Sr3AsN (Pnma, no. 62) was studied in r2SCAN+rVV10, where its root-mean-square displacement of Sr along one axis at 298 K equals 0.112 Å, its root-mean-square displacement of As along one axis at 298 K equals 0.116 Å and its root-mean-square displacement of N along one axis at 298 K equals 0.092 Å.
CaLaNiFeO6 (Pc) (at 600 K) was studied in r2SCAN+U, where its heat-carrier mean free path (median) equals 11 nm, its median heat-carrier speed equals 3.3 km s⁻¹ and its τ_median of heat-conducting phonons equals 3.2 ps.